Q: What does PBEsol on HSE06 geometries give for a Zn–vacancy defect pair (Zn_Al–V_N) in AlN (charge -1, spin 1/2, about Cs symmetry, nucleus: Zn with 3 N at 2.03 to 2.09 Å, part of the defect, 2.86 Å from the atom with the most spin) (remark: the isotropic part lacks core polarization)?
A: The isotropic ⁶⁷Zn hyperfine coupling a is 70.3 MHz and the axial ⁶⁷Zn hyperfine coupling b (A∥ = a + 2b) is 4.35 MHz.

Q: What does DD-PBE0 on HSE06 geometries give for Pd on Zn's site in wurtzite ZnO in P63mc (charge +2, spin 1, about C3v symmetry, nucleus: Zn with 4 O at 1.94 to 2.01 Å, 3.37 Å from the atom with the most spin, mean of 6 alike) (remark: the isotropic part lacks core polarization)?
A: The isotropic ⁶⁷Zn hyperfine coupling a is -3.41 MHz and the axial ⁶⁷Zn hyperfine coupling b (A∥ = a + 2b) is 0.74 MHz.

Task: estimate the DD-PBE0 on HSE06 geometries result for a Mg–Zn defect pair (Mg_In–Zn_In) in bixbyite In2O3 in Ia-3 (charge -1, spin 1/2, on the In site with 6 O at a mean 2.18 Å and the In site with 6 O at a mean 2.19 Å, about C1 symmetry, nucleus: Zn with 5 O at 2.01 to 2.24 Å, part of the defect, 2.67 Å from the atom with the most spin) (remark: this charge is never the stable one; the isotropic part lacks core polarization).
Answer: isotropic ⁶⁷Zn hyperfine coupling a -16.9 MHz and axial ⁶⁷Zn hyperfine coupling b (A∥ = a + 2b) 1.12 MHz